Computed values

Crystal; Symmetry; System; Method; Remark; Result
C16H8N2; P-1; at 1 GPa; HSE06+D3; -; "longest N bond length in the first coordination shell 1.156 Å; volume change -7.346 %"
ordered Hf0.5Zr0.5N; C2/m; +0.5% biaxial strain in the (001) plane; r2SCAN; -; "longest N bond length in the first coordination shell 2.334 Å; ε_⊥ (normal to the (001) plane) -0.387 %"
YSc2Hf3N6; C2/m; +2% biaxial strain in the (010) plane; r2SCAN; -; "longest N bond length in the first coordination shell 2.412 Å; ε_⊥ (normal to the (010) plane) -0.976 %"
C5H5NTe3; P-1; at 4.5 GPa; rVV10; -; "longest N bond length in the first coordination shell 1.385 Å; volume change -16.99 %"
W2NbCN2; Amm2; -3% uniaxial strain along [100]; r2SCAN; -; "longest N bond length in the first coordination shell 2.217 Å; mean ε_trans 0.706 %"
C4H4N8O2; P2_1/c; +1.2% uniaxial strain along [001]; HSE06+D3; -; "longest N bond length in the first coordination shell 1.407 Å; mean ε_trans -0.553 %"
In4N2PAs; Pmm2; at 3 GPa; r2SCAN; -; "longest N bond length in the first coordination shell 2.225 Å; volume change -3.081 %"
C2N2S; Pbca; -; r2SCAN+D3(BJ); -; longest N bond length in the first coordination shell 1.157 Å
AlZr3N; Cmcm; +3% uniaxial strain along [010]; r2SCAN; -; "longest N bond length in the first coordination shell 2.296 Å; mean ε_trans -0.758 %"
C7H13Cl2N; P2_12_12_1; at 0.5 GPa; r2SCAN+D3(BJ); -; "longest N bond length in the first coordination shell 1.060 Å; volume change -3.640 %"
InB3NP3; Pm; at 6 GPa; r2SCAN; -; "longest N bond length in the first coordination shell 1.504 Å; volume change -5.569 %"
ordered Sn0.5Si0.5N; Ima2; at 20 GPa; r2SCAN; -; "longest N bond length in the first coordination shell 1.733 Å; volume change -10.63 %"
C10H8N2; P2_1/c; +3% uniaxial strain along [001]; HSE06+D3; -; longest N bond length in the first coordination shell 1.169 Å
HfLaNO2; Pmma; at 5 GPa; r2SCAN; -; "longest N bond length in the first coordination shell 2.037 Å; volume change -2.509 %"
C6H8N2; P2_1/c; at 4.5 GPa; r2SCAN+D3(BJ); -; "longest N bond length in the first coordination shell 1.335 Å; volume change -17.35 %"
C10H7F2N3O; P-1; at 0.5 GPa; HSE06+D3; -; "longest N bond length in the first coordination shell 1.434 Å; volume change -3.311 %"
ScBN2; C2/m; +1% uniaxial strain along [100]; r2SCAN; -; "longest N bond length in the first coordination shell 1.564 Å; mean ε_trans -0.378 %"
Hf2TiCrN4; Pmm2; -; PBEsol; -; longest N bond length in the first coordination shell 2.250 Å
In2B2NAs3; Amm2; -; r2SCAN; -; longest N bond length in the first coordination shell 1.493 Å
Hg3WN4; I-42m; +2% uniaxial strain along [001]; r2SCAN; doubtful: a label or description may not fit the structure that was computed; longest N bond length in the first coordination shell 1.882 Å
Ca3YNP2; Immm; +1.5% uniaxial strain along [001]; r2SCAN; -; "longest N bond length in the first coordination shell 2.584 Å; mean ε_trans -0.241 %"
C4H3Cl2NS; P2_1/c; at 6 GPa; r2SCAN+D3(BJ); -; "longest N bond length in the first coordination shell 1.363 Å; volume change -21.09 %"
C5H5FBrN; P21/m; at 3 GPa; HSE06+D3; -; "longest N bond length in the first coordination shell 1.059 Å; volume change -16.90 %"
C14H22Cl2Cu2N4O2; P-1; at 4 GPa; r2SCAN+D3(BJ); -; "longest N bond length in the first coordination shell 1.441 Å; volume change -15.42 %"